Calculated properties

HSE06 on r²SCAN geometries gives an O atom (bonded to 1 In, 1 Ga and 2 Zn; 2.81 Å from the defect) at interstitial H (charge -1; as H on metal; nearest metals Zn at 1.6 Å, Zn at 1.7 Å, Zn at 2.5 Å, Zn at 2.9 Å and Zn at 3.1 Å) in low-density a-InGaZnO4 model with ρ = 5.53 g·cm⁻³ (remark: such values missed their lab check; a learned potential made the glass; usually not the lowest form at this charge; includes a lasting rearrangement of the glass) a quadrupole coupling C_Q of ¹⁷O of 3.87 MHz.